alpha-quartz SiO2 (space group P3221, #154), substitutional boron impurity at the silicon site adjacent to hydrogen in an interstitial position, charge -1, spin 1/2, about C1 symmetry, nucleus: O with 2 Si at 1.60 to 1.63 Å, 2.35 Å from the atom with the most spin by HSE (remark: this charge is never the stable one) -> site-projected net spin of p character (PAW sphere) 0.017 electrons
corundum (Al2O3), oxygen divacancy, charge -1, spin 1/2, about Ci symmetry, nucleus: O with 4 Al at 1.86 to 1.96 Å, 3.84 Å from the atom with the most spin, mean of 2 alike by HSE -> site-projected net spin of p character (PAW sphere) 0.005 electrons
beta-Si3N4, hydrogen in an interstitial position adjacent to hydrogen in an interstitial position, charge -1, spin 1/2, about Cs symmetry, nucleus: N with 3 Si at 1.70 to 1.74 Å, 1.74 Å from the atom with the most spin by HSE (remark: this charge is never the stable one) -> site-projected net spin of p character (PAW sphere) 0.036 electrons
monoclinic HfO2 (space group P21/c, #14), cobalt in an interstitial position, charge +3, spin 1, about Ci symmetry, nucleus: O with 1 Co at 1.82 Å and 3 Hf at 2.18 to 2.24 Å, 1.82 Å from the atom with the most spin, mean of 2 alike by HSE -> site-projected net spin of p character (PAW sphere) 0.009 electrons